## TiZrSSe₃ [Cm]
r2SCAN+D3(BJ) results
average nearest-neighbor distance around Ti (CN = 6): 2.535 Å

## TiHfCa₂Sb₄ [P2/m], 1 + 1 superlattice
DFT (r2SCAN) results
average nearest-neighbor distance around Ti (CN = 6): 2.854 Å
average nearest-neighbor distance around Hf (CN = 6): 2.908 Å